Q: What does r2SCAN+rVV10 give for MnCu6La4S10 [P-1]?
A: The crystal cohesive energy is 5.06 eV/atom.

Task: estimate the r2SCAN+rVV10 result for bcc V.
Answer: crystal cohesive energy 4.93 eV/atom
When it is measured, the cohesive energy is 5.3 eV per atom (sublimation energy).